DFT results

Crystal & Space group & System & Theory & E$_f$ [eV] \\
\hline
Al$_4$Zr$_2$C$_5$ & R$\bar{3}$m & neutral V$_\text{C}$ defect (next to 3 Al and 3 Zr), 33-atom cell, from the pure elements & PET-MAD-S 1.6 (machine-learned potential) & 1.1 \\
RbLi2CaSe4 & Cm & neutral Rb interstitial, 32-atom cell, from the pure elements & DFT (LDA) & 0.0 \\